Cr2ZrVO6 (chromium zirconium vanadium oxide) in No. 163 was studied in r2SCAN, where its average volume per atom equals 10.5 Å3/atom.